First-principles data

| crystal | space group | case | method | remark | substitution energy [eV] |
|---|---|---|---|---|---|
| Au₂Nb₃ | #139 | tin substitutional on gold, 1/10 substitution | SG4 | - | 0.15 |
| NiV₃ | #223 | titanium substitutional on vanadium, 1/24 substitution | PET-MAD-S 1.6 (machine-learned potential) | - | 0.05 |
| Al₇InN₈ | #6 | arsenic substitutional on nitrogen (site 5 of 8), 1/16 substitution | PET-OMAD-S (machine-learned potential) | - | 5.39 |
| AlIn₇P₂Sb₆ | #6 | titanium substitutional on indium (site 3 of 7), 1/14 substitution | r²SCAN | doubtful | 0.39 |
| Ti3Ag | P4/nmm | Cd substituting for Ag, 1 in 8 | HSE06 | - | -0.23 |
| In₃BN₄ | #186 | phosphorus substitutional on nitrogen (site 1 of 2), 1/16 substitution | r²SCAN | - | 1.17 |
| Zn₃Si₃WO₁₂ | #146 | gallium substitutional on zinc, 1/6 substitution | PBEsol | - | 1.07 |
| Al₂Ga₃P₂As₃ | #8 | silicon substitutional on aluminum (site 2 of 2), 1/6 substitution | LDA | doubtful: it includes the strain energy of another functional's geometry | 1.79 |